Computed values

crystal, space group, system, method, result
hafnon (hafnium silicate), -, oxygen-site hydrogen (H_{O}), DD-RSH-CAM, "minimum H–Si interatomic distance in charge state +1 1.53 Å; off-center distance of the H dopant, charge state +1 0.25 Å; minimum H–Hf interatomic distance in charge state -1 1.93 Å; off-center distance of the H dopant, charge state -1 1.10 Å"
c-silicon, -, hydrogen interstitial defect (H_{i}), r2SCAN meta-GGA, minimum H–Si interatomic distance in charge state +1 1.56 Å
zinc-blende GeSi, F-43m, germanium-site hydrogen (H_{Ge}), DD-RSH-CAM, "minimum H–Si interatomic distance in charge state -2 1.49 Å; off-center distance of the H dopant, charge state -2 1.15 Å"
GeSi3, P-4m2, "H on Ge's site, an ordered alloy", HSE06 hybrid DFT, "minimum H–Si interatomic distance in charge state -1 1.49 Å; off-center distance of the H dopant, charge state -1 1.07 Å"